DFT results

| formula | symmetry | system | functional | remark | result | measured |
|---|---|---|---|---|---|---|
| Mg3N2 | P63/mmc | (10-10) surface, 12.0 Å film | LAK | - | computed smallest direct gap 0.610 eV | bulk Mg3N2 (anti-bixbyite, Ia-3): band gap = 2.8 eV |
| CoSeBr | #12 | two-dimensional (2D) nanosheet, layer number N = 1 | LDA | - | computed smallest direct gap 0.577 eV | - |
| BaCaPb (101) | #129 | 8.9-Å-thick slab | TASK | - | computed smallest direct gap 0.539 eV | - |
| RbCaCl$_3$ (11$\bar{2}$0) | #161 | 7.5-Å-thick slab | HSE | - | computed smallest direct gap 6.147 eV | - |
| Tl2SeCl2Br4 | I4/m | (101) surface, 11.6 Å film | GGA-PBEsol | - | computed smallest direct gap 1.925 eV | - |
| Na$_3$LaCl$_6$ (10$\bar{1}$0) | #148 | 8.1-Å-thick slab | r²SCAN | - | computed smallest direct gap 4.216 eV | - |
| Pt$_3$TeS$_2$Se$_3$ | #8 | two-dimensional (2D) nanosheet, layer count 3 | r2SCAN+D3(BJ) | - | computed smallest direct gap 0.453 eV | - |
| FeP$_4$ | #20 | - | HSE | - | computed smallest direct gap 2.182 eV | FeP4 (monoclinic, P21/c): band gap = 0.32 eV (300 K, thermal gap, twice the resistivity activation energy, resistivity vs temperature) |
| AgAlTe$_2$ | - | (010) slab, ~9 Å thick ({110} of the parent cubic lattice), outermost Te replaced by Se | HSE | - | computed smallest direct gap 1.898 eV | - |
| Na$_2$PdSe$_2$ | #36 | - | HSE | - | computed smallest direct gap 2.208 eV | - |
| ordered Cd$_{0.5}$Zn$_{0.5}$S (110) | #26 | 10.2-Å-thick slab | HISS | - | computed smallest direct gap 3.279 eV | - |
| Li$_2$ZnGeO$_4$ | #31 | - | HISS | - | computed smallest direct gap 6.016 eV; hole mass (harmonic mean over directions) 1.307 m_e | - |
| CdHg4Te5 | I-4m2 | (100) surface, 6.9 Å film | r²SCAN | - | computed smallest direct gap 1.027 eV | bulk Hg0.8Cd0.2Te (alloy, F-43m): band gap = 0.16 eV (298 K, optical absorption) |
| Cu$_2$ZnBr$_4$ (101) | #121 | 10.0-Å-thick slab | r²SCAN | - | computed smallest direct gap 2.097 eV | - |
| HfSnSSe$_3$ | #6 | two-dimensional (2D) nanosheet, layer count 3 | HSE06+D3(BJ) | - | computed smallest direct gap 1.329 eV | - |
| ordered CaCuAs$_{0.5}$Sb$_{0.5}$ (11$\bar{2}$0) | #187 | 4.3-Å-thick slab | HSEsol | - | computed smallest direct gap 1.590 eV | - |
| CsNa$_2$F$_3$ (010) | #71 | 9.1-Å-thick slab | HSE12s | - | computed smallest direct gap 7.195 eV | - |
| ordered Cd$_{0.5}$Hg$_{0.5}$Te (11$\bar{2}$0) | #156 | 9.2-Å-thick slab | HSE03 | - | computed smallest direct gap 1.681 eV | - |
| SrO$_2$ (100) | #63 | 10.3-Å-thick slab | HSE12 | - | computed smallest direct gap 4.435 eV | - |
| Tl$_4$InBr$_5$ (100) | #87 | 10.3-Å-thick slab | LDA | - | computed smallest direct gap 2.318 eV | - |
| YbBr$_2$ | #58 | - | HSE | doubtful: two programs disagree under PBEsol; 4f levels left out | computed smallest direct gap 5.768 eV | - |
| Cd4ZnS4Se | Imm2 | (100) surface, 8.1 Å film | HISS+SOC | - | computed smallest direct gap 2.855 eV | - |
| SrAu$_2$SnS$_4$ (010) | #23 | 19.0-Å-thick slab | r2SCAN-L | - | computed smallest direct gap 1.437 eV | - |
| HfZr$_2$S$_3$Se$_3$ | #146 | two-dimensional (2D) nanosheet, layer count 2 | HSE06+D3 | - | computed smallest direct gap 2.118 eV; hole mass (harmonic mean over directions) 0.226 m_e | - |